First-principles data

When LiSc2Be3Si3 (#193) is calculated with r²SCAN, the net magnetic moment μ is 0.00 Bohr magnetons per atom. When bismuth selenobromide (#62) is calculated with r2SCAN+rVV10, the net magnetic moment μ is 0.00 Bohr magnetons per atom. When Bi2CdFeO6 (#146) is calculated with r²SCAN, the E_f is -1.26 eV per atom. We ran HSE on ordered Rb0.5K0.5GeCl3 (#146) and found that its theoretical electronic band gap is 4.04 eV. When geikielite (MgTiO3) (R-3) is calculated with an optimally tuned hybrid (PBE-based), the theoretical optimally tuned hybrid-functional separation between the lowest direct gap and the fundamental gap is 0.02 eV, the tuned short-range exact-exchange admixture is 25.3 % and the second central moment of the Wannier function used in the tuning procedure is 1.00 Å². We ran r2SCAN+rVV10 on Cs2Rh3Nb3Te12 (#1) (spin polarisation off) and found that its average volume per atom is 34.8 Å3/atom. We ran r²SCAN on PbMg(TeO3)2 (R-3) and found that its net magnetic moment μ is 0.00 Bohr magnetons per atom. We ran r2SCAN disordered spins, mean field on Ni7O8 (#225) (transition: Néel) and found that its mean-field Néel temperature T_N from disordered spin configurations is 670 K. We ran the learned potential PET-OMATPES (at r2SCAN+rVV10's structures) on CaPt2O4 (P42/mmc) and found that its ML-potential formation energy E_form is -1.367 eV per atom, its energy above the mixture or the other candidate (machine-learning potential) is 117 meV per atom and its ML-potential pressure P at the DFT lattice parameters is 3 GPa. When LuCrO3 (R-3) is calculated with r2SCAN+U, the theoretical minimum direct energy gap is 3.22 eV. We ran r²SCAN on LaNi2In (#51) and found that its bulk modulus is 82 GPa. When VP2S6 (#43) is calculated with r2SCAN+rVV10, the net magnetic moment μ is 0.11 Bohr magnetons per atom. In the lab, RaCl2 (Pnma) shows a density of 4.91 g/cm³. We ran GGA-PBE on RaCl2 (Fm-3m) and found that its mass per unit volume is 4.56 g/cm³ and its atomisation energy per atom is 3.97 eV per atom. When NaZnP (#62) is calculated with LAK, the mass per unit volume is 3.71 g/cm³ and the E_hull (compound itself excluded from the hull) is 34 meV per atom. Experiment gives NaIn (Fd-3m) a density of 4.7 g/cm³ (B32). We ran GGA-PBE on NaIn (#227) and found that its mass per unit volume is 4.41 g/cm³, its E_hull (compound itself excluded from the hull) is -19 meV per atom, its atomisation energy per atom is 1.85 eV per atom and its Fermi-level density of states is 0.28 per eV per atom. When half-Heusler NbRuSb (F-43m) is calculated with r²SCAN, the net magnetic moment μ is 0.00 Bohr magnetons per atom. When Rb2PtCl5 (#123) is calculated with HSEsol, the mass per unit volume is 3.76 g/cm³ and the E_hull (compound itself excluded from the hull) is 38 meV per atom. When tantalum pentoxide (#5) is calculated with r²SCAN, the net magnetic moment μ is 0.00 Bohr magnetons per atom. We ran r2SCAN+U on BaMn3O4 (#40) and found that its average volume per atom is 15.4 Å3/atom. When LaYBeO4 (#14) is calculated with r²SCAN, the average volume per atom is 11.7 Å3/atom. When BaMg2As2 (I4/mmm) (element: Ba) is calculated with PBEsol, harmonic, the lowest Γ-point optical phonon frequency (PBEsol, negative if imaginary) is 56 1/cm, the PBEsol maximum zone-center phonon frequency without the nonanalytic term is 303 1/cm, the lowest phonon frequency at cell-doubling q-points (PBEsol, negative if imaginary) is 36 1/cm, the GGA-PBEsol frequency of the leading phonon instability (negative, 0 if absent) is 0 1/cm, the upper edge of the PBEsol phonon spectrum is 352 1/cm and the average phonon frequency (PBEsol) is 163 1/cm. We ran GGA-PBE on Li13Si3 (#12) and found that its mass per unit volume is 1.19 g/cm³, its E_hull (compound itself excluded from the hull) is 15 meV per atom, its atomisation energy per atom is 2.36 eV per atom and its Fermi-level density of states is 0.27 per eV per atom. When V2CN (R-3m) (no spin) is calculated with r²SCAN, the shear modulus G is 194 GPa and the elastic modulus is 484 GPa. When lead zinc tungstate (#31) is calculated with r²SCAN, the average volume per atom is 13.9 Å3/atom. We ran G0W0 from r2SCAN on RbLaS2 (R-3m) (start: r²SCAN) and found that its minimum direct band gap Eg (G0W0 on r2SCAN) is 4.37 eV and its Eg,dir − Eg (G0W0 on r2SCAN) is 0.27 eV. We ran a learned potential, which relaxed it where DFT didn't on SrCoO3H (#1) and found that its average atomic volume at the MLIP-relaxed geometry is 10.41 Å3/atom, its ML-potential formation energy at its own relaxed geometry is -1.843 eV per atom and its MLIP E_hull (MLIP-relaxed structure) is 141 meV per atom. We ran DFT-LDA on La2GaGe2 (#63) and found that its net magnetic moment μ is 0.00 Bohr magnetons per atom. We ran r²SCAN on Ce2In (#194) (remark: the magnetic order is undecided) and found that its maximum local moment m_max is 1.43 μB, its saturation magnetic polarisation Js is 0.01 T, its absolute value of the spin polarization at EF is 11 % and its min(E_non-FM) − EFM is -1 meV per magnetic atom. We ran G0W0 from r2SCAN on CaHg2F6 (#189) (start: r²SCAN) and found that its minimum direct band gap Eg (G0W0 on r2SCAN) is 4.41 eV and its Eg,dir − Eg (G0W0 on r2SCAN) is 0.06 eV. When RbCr2F7 (P4/mmm) is calculated with r2SCAN+U, the E_f is -3.06 eV per atom. In the lab, K3Sb (Fm-3m) shows a density of 2.59 g/cm³ (cubic, X-ray density). When cubic potassium antimonide is calculated with r²SCAN, the mass per unit volume is 2.63 g/cm³, the E_hull (compound itself excluded from the hull) is 15 meV per atom and the atomisation energy per atom is 1.82 eV per atom. We ran r²SCAN on KPdAlCl6 (#11) and found that its net magnetic moment μ is 0.00 Bohr magnetons per atom.